Formula, System, Theory, Remark, Total electron-impact ionization cross section at 20 eV [Å²], Total electron-impact ionization cross section at 30 eV [Å²], Total electron-impact ionization cross section at 50 eV [Å²], Total electron-impact ionization cross section at 70 eV [Å²], Total electron-impact ionization cross section at 100 eV [Å²], Total electron-impact ionization cross section at 200 eV [Å²]
gaseous BiF5, name: bismuth pentafluoride, binary-encounter-Bethe (BEB) theory on G0W0 levels//ωB97X-D3(BJ), not checked against measurements, 1.16, 3.99, 7.13, 8.49, 9.13, 8.40